Compound, System, Method, Remark, net Bader charge of the hafnium atom in the ground state [e], "Bader atomic charge q(Hf) in the core-hole final state, hole charge counted [e]", Bader electrons gained by the adsorbate upon core-hole creation (overestimates the charge transfer)
hydroxylated (-111) facet of m-HfO2 bearing 2.3 terminal and 2.3 bridging OH groups plus 2.3 adsorbed H2O per nm², "Hf atom (in C12H33HfN4; bonded to 4 N, and to 2 O of the surface) of reacted Hf(NEtMe)4 (turned into C12H33HfN4 (with H from the slab, on Hf and O)), at a coverage of 0.76/nm²", r²SCAN on r²SCAN+rVV10 geometries, other products may be lower, 2.52, 2.53, 0.26